Calculated properties

Formula, System, Method, Remark, a-axis high-frequency permittivity ε_∞, High-frequency dielectric constant along b, ε^∞_cc
"MgO/ZnO superlattice (rock salt, (110) orientation)", "2 and 1 cation planes in turn, stress-free, space group Immm, pseudocubic axes a ≤ b", DFT (PBEsol), the same calculation in PBEsol on the r2SCAN+rVV10 structure missed its lab check, 3.75, 3.75, 3.88
perovskite SrTiO3 with 1 Sr replaced by Ba and 1 Ti by Zr in a supercell of 8 formula units, "one quasi-random cell, stress-free, space group R3, pseudocubic axes a ≤ b ≤ c", DFT-LDA, the same calculation in PBEsol on the r2SCAN+rVV10 structure missed its lab check, 5.93, 5.93, 5.93
scandium- and chlorine-doped TiO2 anatase (1 Sc in place of titanium and 1 Cl in place of oxygen in 16 formula units), "lowest arrangement found, stress-free, space group Pm, the ideal anatase cell's axes a ≤ b", DFT-LDA, the same calculation in PBEsol on the r2SCAN+rVV10 structure missed its lab check, 6.68, 6.59, 6.17
"MgO:Cd (rock salt, 4 Cd_Mg in 16 f.u.)", "one quasi-random cell, stress-free, space group P1, pseudocubic axes a ≤ b ≤ c", PBEsol on r2SCAN+rVV10 geometries, this method missed its lab check, 3.84, 3.85, 3.95
perovskite CaTiO3 with 1 Bi for Ca and 1 Na for Ca in 8 formula units, "lowest arrangement found, stress-free, space group Pm, pseudocubic axes a ≤ b ≤ c", DFT (PBEsol), the same calculation in PBEsol on the r2SCAN+rVV10 structure missed its lab check, 6.50, 6.42, 6.33
"(Sb + N)-doped rutile TiO2 (16-f.u. cell, 1 Ti replaced with Sb, 1 O replaced with N)", "lowest arrangement found, stress-free, space group Cm, the ideal rutile cell's axes a ≤ b", DFT (PBEsol), the same calculation in PBEsol on the r2SCAN+rVV10 structure missed its lab check, 7.09, 7.09, 8.53
perovskite SrHfO3 with 2 K for Sr and 1 O vacancy in 8 formula units, "lowest arrangement found, stress-free, space group Pm, pseudocubic axes a ≤ b ≤ c", DFT (PBEsol), the same calculation in PBEsol on the r2SCAN+rVV10 structure missed its lab check, 4.30, 4.36, 4.28
perovskite BaTiO3/CaTiO3 (110) superlattice, "1 and 1 cation planes in turn, stress-free, space group Amm2, pseudocubic axes a ≤ b", PBEsol on r2SCAN+rVV10 geometries, this method missed its lab check; functionals give different forms of the perovskite cell, 5.74, 4.94, 5.75
a (110) superlattice of perovskite SrTiO3 and CaTiO3, "2 and 2 cation planes in turn, stress-free, space group P-1, pseudocubic axes a ≤ b", PBEsol on r2SCAN+rVV10 geometries, this method missed its lab check, 6.27, 6.27, 6.19
TiO2 in the anatase structure with 1 Ti vacancy accompanying 4 Ti-site V per 16 formula units, "lowest arrangement found, stress-free, space group C2, the ideal anatase cell's axes a ≤ b", DFT-LDA, the same calculation in PBEsol on the r2SCAN+rVV10 structure missed its lab check, 6.99, 6.99, 6.33
Ruddlesden-Popper Sr4Ti3O10 with Sr-site Pb substitution (x = 4/2 per formula unit), "lowest arrangement found, stress-free, space group P1, the ideal Ruddlesden-Popper cell's axes a ≤ b", DFT (PBEsol), the same calculation in PBEsol on the r2SCAN+rVV10 structure missed its lab check, 6.85, 6.31, 6.69